Simulation summary

At the HSE06 band edges on the r²SCAN+rVV10 line-up level, a parallel-plate capacitor of wurtzite-type Al0.67Sc0.33N(0001) with both W(110) plates grounded (8 cation planes thick, ordered alloy with zigzag chains of the rarer cation, bcc W strained to fit the film, abrupt single-domain model, with 1 N added for each outermost cation at its top interface, polarized toward the top interface) (remark: this method missed its lab check) shows an electron barrier (interface that the polarization points away from) of 1.36 eV, an electron barrier (interface that the polarization points toward) of 2.27 eV, a hole barrier (interface that the polarization points away from) of 2.94 eV and a hole barrier (interface that the polarization points toward) of 2.04 eV.
At the TASK on r²SCAN+rVV10 geometries level, a shorted capacitor of polar (Pca21) Hf0.5Zr0.5O2 (001) on Ti-ended TiN(111) and under Nb-ended NbN(111) (8 cation planes thick, ordered alloy, rock-salt TiN and rock-salt NbN strained to fit the film, abrupt single-domain model, polarization counted from cubic fluorite, polarized away from the top interface) (remark: the same calculation in HSE06 missed its lab check; an electrode reconstructed; the film became distorted at an interface) shows an electron barrier (interface that the polarization points away from) of 1.23 eV, an electron barrier (interface that the polarization points toward) of 0.51 eV, a hole barrier (interface that the polarization points away from) of 4.08 eV and a hole barrier (interface that the polarization points toward) of 4.80 eV.
At the LDA on r²SCAN+rVV10 geometries level, ferroelectric orthorhombic (Pca2_1) Hf0.5Zr0.5O2(001) sandwiched between short-circuited Si-terminated CoSi2(001) electrodes (8 cation planes thick, ordered alloy, fluorite-type CoSi2 strained to fit the film, abrupt single-domain model, polarization counted from cubic fluorite, with 1/2 O added for each outermost cation at its top interface, polarized toward the top interface) (remark: the same calculation in HSE06 missed its lab check; the electrode is strained by up to 5.1%) shows an electron barrier (interface that the polarization points away from) of 1.15 eV, an electron barrier (interface that the polarization points toward) of 0.82 eV, a hole barrier (interface that the polarization points away from) of 2.82 eV and a hole barrier (interface that the polarization points toward) of 3.15 eV.
At the RPBE on r²SCAN+rVV10 geometries level, a shorted metal-ferroelectric-metal structure of Pca2_1 Hf0.5Zr0.5O2(001) with O-terminated RuO2(100) as top and bottom electrodes (8 cation planes thick, ordered alloy, rutile RuO2 strained to fit the film, abrupt single-domain model, polarization counted from cubic fluorite, with 1/2 O added for each outermost cation at its top interface, polarized toward the top interface) (remark: the same calculation in HSE06 missed its lab check) shows an electron barrier (interface that the polarization points away from) of 3.25 eV, an electron barrier (interface that the polarization points toward) of 3.70 eV, a hole barrier (interface that the polarization points away from) of 0.94 eV and a hole barrier (interface that the polarization points toward) of 0.49 eV.
According to LDA on r²SCAN+rVV10 geometries, a parallel-plate capacitor of wurtzite-type Al0.67Sc0.33N(0001) with both Mo(110) plates grounded (8 cation planes thick, ordered alloy with zigzag chains of the rarer cation, bcc Mo strained to fit the film, single domain, with 1/3 F added for each outermost cation at its top interface, polarized toward the top interface) (remark: the same calculation in HSE06 missed its lab check) has an electron barrier (interface that the polarization points away from) of 0.74 eV, an electron barrier (interface that the polarization points toward) of 1.05 eV, a hole barrier (interface that the polarization points away from) of 2.04 eV and a hole barrier (interface that the polarization points toward) of 1.74 eV.
At the PBEsol on r²SCAN+rVV10 geometries level, a capacitor at V = 0 (film: wurtzite ZnO (0001), both electrodes: ZrN (111) with Zr termination) (single-domain model, film thickness of 8 cation planes, ZrN (rock salt) epitaxially strained to the film) (remark: the same calculation in HSE06 missed its lab check; an interface reacted; sensitive to the k-mesh; a band edge is near the Fermi level in r2SCAN+rVV10, so carriers may spill into the film) shows an electron barrier (interface that the polarization points away from) of -0.42 eV, an electron barrier (interface that the polarization points toward) of -0.45 eV, a hole barrier (interface that the polarization points away from) of 1.13 eV and a hole barrier (interface that the polarization points toward) of 1.15 eV.
At the LDA on r²SCAN+rVV10 geometries level, a ferroelectric Pca2_1 Hf0.5Zr0.5O2(111) film sandwiched between Ru(0001) electrodes under short-circuit conditions (6-cation-plane ordered-alloy film, hcp Ru electrodes strained to the film's in-plane lattice, abrupt monodomain model, P referenced to cubic fluorite, top electrode's interfacial plane replaced by Al, polarization directed away from the top interface) (remark: the same calculation in HSE06 missed its lab check) shows an electron barrier (interface that the polarization points away from) of 0.86 eV, an electron barrier (interface that the polarization points toward) of 1.68 eV, a hole barrier (interface that the polarization points away from) of 3.11 eV and a hole barrier (interface that the polarization points toward) of 2.29 eV.
According to LDA on r²SCAN+rVV10 geometries, a NiAl(001)/PbTiO3(001)/NiAl(001) capacitor (P4mm film, Ni-terminated electrodes) under short-circuit boundary conditions (16 cation planes, lower termination TiO2, upper termination PbO, CsCl-structured NiAl electrodes epitaxially strained to the film, no intermixing, single domain, P away from the lower interface) (remark: the same calculation in HSE06 missed its lab check; a band edge may be pinned at the Fermi level) has an electron barrier (interface that the polarization points away from) of 0.80 eV, an electron barrier (interface that the polarization points toward) of 0.25 eV, a hole barrier (interface that the polarization points away from) of 0.82 eV and a hole barrier (interface that the polarization points toward) of 1.37 eV.
According to RPBE on r²SCAN+rVV10 geometries, a ferroelectric Pca2_1 HfO2(001) film sandwiched between W(110) electrodes under short-circuit conditions (8 cation planes thick, bcc W strained to fit the film, abrupt single-domain model, polarization counted from cubic fluorite, with 1/2 N added for each outermost cation at its top interface, polarized toward the top interface) (remark: the same calculation in HSE06 missed its lab check) has an electron barrier (interface that the polarization points away from) of 1.65 eV, an electron barrier (interface that the polarization points toward) of 1.84 eV, a hole barrier (interface that the polarization points away from) of 2.92 eV and a hole barrier (interface that the polarization points toward) of 2.73 eV.
According to PBEsol with a finer k-mesh on r²SCAN+rVV10 geometries, a ferroelectric Pca2_1 Hf0.5Zr0.5O2(001) film sandwiched between Mo(110) electrodes under short-circuit conditions (8 cation planes thick, ordered alloy, bcc Mo strained to fit the film, abrupt single-domain model, polarization counted from cubic fluorite, with Mg in place of all the outermost cations and 1 O removed for each outermost cation at its top interface, polarized away from the top interface) (remark: the same calculation in HSE06 missed its lab check; the film became distorted at an interface) has an electron barrier (interface that the polarization points away from) of 2.22 eV, an electron barrier (interface that the polarization points toward) of 1.16 eV, a hole barrier (interface that the polarization points away from) of 1.83 eV and a hole barrier (interface that the polarization points toward) of 2.89 eV.
According to HSE06 band edges on the r²SCAN+rVV10 line-up, a shorted PbZr0.5Ti0.5O3-based FeCAP (P4mm phase, (001) orientation) with Ni(001) electrodes (17 cation planes, PbO-ended, ordered alloy, face-centred cubic Ni adopting the film's in-plane lattice, monodomain) (remark: this method missed its lab check; an interface reacted) has an electron barrier (interface that the polarization points away from) of 1.43 eV, an electron barrier (interface that the polarization points toward) of 1.35 eV, a hole barrier (interface that the polarization points away from) of 2.10 eV and a hole barrier (interface that the polarization points toward) of 2.17 eV.
According to RPBE on r²SCAN+rVV10 geometries, a shorted capacitor of polar (Pca21) Hf0.5Zr0.5O2 (001) between O-ended IrO2(100) electrodes (8 cation planes thick, ordered alloy, rutile IrO2 strained to fit the film, abrupt single-domain model, polarization counted from cubic fluorite, with 1/2 N added for each outermost cation at its top interface, polarized away from the top interface) (remark: the same calculation in HSE06 missed its lab check; an electrode reconstructed) has an electron barrier (interface that the polarization points away from) of 2.62 eV, an electron barrier (interface that the polarization points toward) of 1.35 eV, a hole barrier (interface that the polarization points away from) of 1.49 eV and a hole barrier (interface that the polarization points toward) of 2.77 eV.
According to LDA on r²SCAN+rVV10 geometries, a shorted metal-ferroelectric-metal structure of Pca2_1 Hf0.5Zr0.5O2(001) with Ta-terminated TaN(111) as top and bottom electrodes (monodomain ordered-alloy film 8 cation layers thick, rock-salt TaN strained into registry with it, atomically sharp interfaces, cubic fluorite taken as zero polarization, O added to the top interface at 1/2 per outermost cation, Pup state (toward the top electrode)) (remark: the same calculation in HSE06 missed its lab check; an electrode reconstructed) has an electron barrier (interface that the polarization points away from) of 0.80 eV, an electron barrier (interface that the polarization points toward) of 0.90 eV, a hole barrier (interface that the polarization points away from) of 3.21 eV and a hole barrier (interface that the polarization points toward) of 3.11 eV.
At the r²SCAN+rVV10 level, a ferroelectric Pca2_1 ZrO2(001) film sandwiched between Mo(110) electrodes under short-circuit conditions (8 cation planes thick, bcc Mo strained to fit the film, abrupt single-domain model, polarization counted from cubic fluorite, with 1/2 O added and 1/2 H added for each outermost cation at its top interface, polarized toward the top interface) (remark: the same calculation in HSE06 missed its lab check) shows an electron barrier (interface that the polarization points away from) of 1.42 eV, an electron barrier (interface that the polarization points toward) of 1.33 eV, a hole barrier (interface that the polarization points away from) of 3.00 eV and a hole barrier (interface that the polarization points toward) of 3.08 eV.
At the PBEsol on r²SCAN+rVV10 geometries level, a shorted capacitor of wurtzite Al0.67Sc0.33N (0001) between Ti-ended TiN(111) electrodes (8 cation planes thick, ordered alloy with zigzag chains of the rarer cation, rock-salt TiN strained to fit the film, abrupt single-domain model, with W in place of the metal of the electrode's first plane at its top interface, polarized away from the top interface) (remark: the same calculation in HSE06 missed its lab check; the electrode is strained by up to 5.6%; an electrode reconstructed) shows an electron barrier (interface that the polarization points away from) of 0.55 eV, an electron barrier (interface that the polarization points toward) of 1.43 eV, a hole barrier (interface that the polarization points away from) of 2.36 eV and a hole barrier (interface that the polarization points toward) of 1.47 eV.
According to RPBE on r²SCAN+rVV10 geometries, a metal-ferroelectric-metal stack of (111)-oriented Pca2_1 Hf0.5Zr0.5O2 and Ir(111) electrodes at zero bias (6 cation planes thick, ordered alloy, fcc Ir strained to fit the film, abrupt single-domain model, polarization counted from cubic fluorite, with 1/2 O removed for each outermost cation at its top interface, polarized toward the top interface) (remark: the same calculation in HSE06 missed its lab check) has an electron barrier (interface that the polarization points away from) of 1.85 eV, an electron barrier (interface that the polarization points toward) of 1.76 eV, a hole barrier (interface that the polarization points away from) of 2.28 eV and a hole barrier (interface that the polarization points toward) of 2.36 eV.
At the r²SCAN+rVV10 level, a shorted BaTiO3-based FeCAP (P4mm phase, (001) orientation) with Pt(001) electrodes (17 cation planes thick, ending in TiO2, fcc Pt strained to fit the film, abrupt single-domain model, with Hf in place of all the outermost cations at its top interface, polarized toward the top interface, reached by spontaneous reversal from the opposite polarity) (remark: the same calculation in HSE06 missed its lab check) shows an electron barrier (interface that the polarization points away from) of 0.39 eV, an electron barrier (interface that the polarization points toward) of 0.59 eV, a hole barrier (interface that the polarization points away from) of 1.84 eV and a hole barrier (interface that the polarization points toward) of 1.64 eV.
At the PBEsol on r²SCAN+rVV10 geometries level, a ferroelectric Pca2_1 HfO2(111) film sandwiched between Re(0001) electrodes under short-circuit conditions (6-cation-layer monodomain film, sharp interfaces, hcp Re electrodes strained to the film lattice, P referenced to cubic fluorite) (remark: the same calculation in HSE06 missed its lab check) shows an electron barrier (interface that the polarization points away from) of 1.65 eV, an electron barrier (interface that the polarization points toward) of 1.83 eV, a hole barrier (interface that the polarization points away from) of 2.71 eV and a hole barrier (interface that the polarization points toward) of 2.53 eV.
At the LDA on r²SCAN+rVV10 geometries level, a shorted capacitor of polar (Pca21) Hf0.5Zr0.5O2 (001) between Ti-ended TiN(111) electrodes (8 cation planes thick, ordered alloy, rock-salt TiN strained to fit the film, abrupt single-domain model, polarization counted from cubic fluorite, with Ta in place of the metal of the electrode's first plane at its top interface, polarized toward the top interface) (remark: the same calculation in HSE06 missed its lab check) shows an electron barrier (interface that the polarization points away from) of 0.74 eV, an electron barrier (interface that the polarization points toward) of 1.07 eV, a hole barrier (interface that the polarization points away from) of 3.25 eV and a hole barrier (interface that the polarization points toward) of 2.92 eV.
According to HSE06 band edges on the r²SCAN+rVV10 line-up, a shorted capacitor of wurtzite Al0.67Sc0.33N (0001) on Pt(111) and under Au(111) (8 cation planes thick, ordered alloy with zigzag chains of the rarer cation, fcc Pt and fcc Au strained to fit the film, abrupt single-domain model, polarized away from the top interface) (remark: this method missed its lab check) has an electron barrier (interface that the polarization points away from) of 2.64 eV, an electron barrier (interface that the polarization points toward) of 2.45 eV, a hole barrier (interface that the polarization points away from) of 1.51 eV and a hole barrier (interface that the polarization points toward) of 1.70 eV.
According to LDA on r²SCAN+rVV10 geometries, a shorted PbZr0.5Ti0.5O3-based FeCAP (P4mm phase, (001) orientation) with Cr(001) electrodes (17 cation planes thick, ending in PbO, ordered alloy, bcc Cr strained to fit the film, abrupt single-domain model) (remark: the same calculation in HSE06 missed its lab check; sensitive to spin; a band edge is near the Fermi level in r2SCAN+rVV10, so carriers may spill into the film; electrons in the film probably pin an interface's barrier) has an electron barrier (interface that the polarization points away from) of 0.11 eV, an electron barrier (interface that the polarization points toward) of 0.20 eV, a hole barrier (interface that the polarization points away from) of 2.23 eV and a hole barrier (interface that the polarization points toward) of 2.14 eV.
At the TASK on r²SCAN+rVV10 geometries level, a ferroelectric Pca2_1 ZrO2(001) film sandwiched between W(110) electrodes under short-circuit conditions (8 cation planes thick, bcc W strained to fit the film, abrupt single-domain model, polarization counted from cubic fluorite, with 1/2 O added and 1/2 H added for each outermost cation at its top interface, polarized toward the top interface) (remark: the same calculation in HSE06 missed its lab check) shows an electron barrier (interface that the polarization points away from) of 1.85 eV, an electron barrier (interface that the polarization points toward) of 1.61 eV, a hole barrier (interface that the polarization points away from) of 3.29 eV and a hole barrier (interface that the polarization points toward) of 3.53 eV.
According to r²SCAN+rVV10, a RhAl(001)/PbZr0.5Ti0.5O3(001)/RhAl(001) capacitor (P4mm film, Rh-terminated electrodes) under short-circuit boundary conditions (16 cation planes thick, ending in (Zr,Ti)O2 below and PbO above, ordered alloy, CsCl-type RhAl strained to fit the film, abrupt single-domain model, polarized toward the top interface) (remark: the same calculation in HSE06 missed its lab check; the electrode is strained by up to 5.2%) has an electron barrier (interface that the polarization points away from) of 1.53 eV, an electron barrier (interface that the polarization points toward) of 1.06 eV, a hole barrier (interface that the polarization points away from) of 1.28 eV and a hole barrier (interface that the polarization points toward) of 1.75 eV.
At the r²SCAN+rVV10 level, a NiAl(001)/PbZr0.5Ti0.5O3(001)/NiAl(001) capacitor (P4mm film, Ni-terminated electrodes) under short-circuit boundary conditions (17 cation planes thick, ending in PbO, ordered alloy, CsCl-type NiAl strained to fit the film, abrupt single-domain model) (remark: the same calculation in HSE06 missed its lab check) shows an electron barrier (interface that the polarization points away from) of 1.50 eV, an electron barrier (interface that the polarization points toward) of 0.78 eV, a hole barrier (interface that the polarization points away from) of 1.31 eV and a hole barrier (interface that the polarization points toward) of 2.04 eV.
At the LDA on r²SCAN+rVV10 geometries level, a ferroelectric Pca2_1 Hf0.5Zr0.5O2(001) film sandwiched between W(110) electrodes under short-circuit conditions (8 cation planes thick, ordered alloy, bcc W strained to fit the film, abrupt single-domain model, polarization counted from cubic fluorite, with Mo in place of all the outermost cations and 1 O added for each outermost cation at its top interface, polarized away from the top interface) (remark: the same calculation in HSE06 missed its lab check; sensitive to spin) shows an electron barrier (interface that the polarization points away from) of 1.86 eV, an electron barrier (interface that the polarization points toward) of 1.68 eV, a hole barrier (interface that the polarization points away from) of 2.16 eV and a hole barrier (interface that the polarization points toward) of 2.33 eV.
According to RPBE on r²SCAN+rVV10 geometries, a shorted capacitor of polar (Pca21) ZrO2 (001) between N-ended TiN(111) electrodes (8 cation planes thick, rock-salt TiN strained to fit the film, abrupt single-domain model, polarization counted from cubic fluorite) (remark: the same calculation in HSE06 missed its lab check; an electrode reconstructed) has an electron barrier (interface that the polarization points away from) of 2.09 eV, an electron barrier (interface that the polarization points toward) of 3.64 eV, a hole barrier (interface that the polarization points away from) of 1.89 eV and a hole barrier (interface that the polarization points toward) of 0.35 eV.
At the r²SCAN+rVV10 level, a shorted PbTiO3-based FeCAP (P4mm phase, (001) orientation) with Fe(001) electrodes (17 cation-containing layers, TiO2 facing the electrodes, body-centred cubic Fe strained into registry with the film, atomically abrupt, monodomain) (remark: the same calculation in HSE06 missed its lab check; carriers spilled into the film in r2SCAN+rVV10, so barriers and fields reflect a pinned band edge, not the interface; electrons in the film probably pin an interface's barrier) shows an electron barrier (interface that the polarization points away from) of 0.17 eV, an electron barrier (interface that the polarization points toward) of -0.25 eV, a hole barrier (interface that the polarization points away from) of 1.84 eV and a hole barrier (interface that the polarization points toward) of 2.25 eV.
According to LDA on r²SCAN+rVV10 geometries, a shorted capacitor of wurtzite AlN (0001) on Pt(111) and under Ti-ended TiN(111) (8 cation planes thick, fcc Pt and rock-salt TiN strained to fit the film, abrupt single-domain model, polarized away from the top interface) (remark: the same calculation in HSE06 missed its lab check) has an electron barrier (interface that the polarization points away from) of 1.95 eV, an electron barrier (interface that the polarization points toward) of 3.07 eV, a hole barrier (interface that the polarization points away from) of 2.41 eV and a hole barrier (interface that the polarization points toward) of 1.29 eV.
At the PBEsol with a finer k-mesh on r²SCAN+rVV10 geometries level, a parallel-plate capacitor of wurtzite-type ZnO(0001) with both W(110) plates grounded (8 cation planes, bcc W adopting the film's in-plane lattice, monodomain film) (remark: the same calculation in HSE06 missed its lab check; an interface reacted; sensitive to the k-mesh; a band edge is near the Fermi level in r2SCAN+rVV10, so carriers may spill into the film) shows an electron barrier (interface that the polarization points away from) of -1.01 eV, an electron barrier (interface that the polarization points toward) of -0.76 eV, a hole barrier (interface that the polarization points away from) of 1.72 eV and a hole barrier (interface that the polarization points toward) of 1.46 eV.
According to LDA on r²SCAN+rVV10 geometries, a ferroelectric Pca2_1 HfO2(111) film sandwiched between Ru(0001) electrodes under short-circuit conditions (6 cation planes thick, hcp Ru strained to fit the film, abrupt single-domain model, polarization counted from cubic fluorite, with 1/2 O added and 1/2 H added for each outermost cation at its top interface, polarized away from the top interface) (remark: the same calculation in HSE06 missed its lab check) has an electron barrier (interface that the polarization points away from) of 2.12 eV, an electron barrier (interface that the polarization points toward) of 1.95 eV, a hole barrier (interface that the polarization points away from) of 2.14 eV and a hole barrier (interface that the polarization points toward) of 2.31 eV.
According to r²SCAN+rVV10, a shorted capacitor of polar (Pca21) Hf0.5Zr0.5O2 (001) between Ni(001) electrodes (10 cation planes thick, ordered alloy, fcc Ni strained to fit the film, abrupt single-domain model, polarization counted from cubic fluorite) (remark: the same calculation in HSE06 missed its lab check) has an electron barrier (interface that the polarization points away from) of 1.94 eV, an electron barrier (interface that the polarization points toward) of 2.41 eV, a hole barrier (interface that the polarization points away from) of 2.66 eV and a hole barrier (interface that the polarization points toward) of 2.19 eV.
According to r²SCAN+rVV10, a RuAl/Hf0.5Zr0.5O2/RuAl capacitor (polar Pca2_1 (001) film, (110) electrodes, short-circuited) (8 cation layers, ordered alloy, CsCl-structure RuAl lattice-matched to the film, abrupt monodomain, P measured from cubic fluorite, top interface with an extra 1/2 N per outermost cation, polarization directed toward the top interface) (remark: the same calculation in HSE06 missed its lab check) has an electron barrier (interface that the polarization points away from) of 1.61 eV, an electron barrier (interface that the polarization points toward) of 1.39 eV, a hole barrier (interface that the polarization points away from) of 3.01 eV and a hole barrier (interface that the polarization points toward) of 3.23 eV.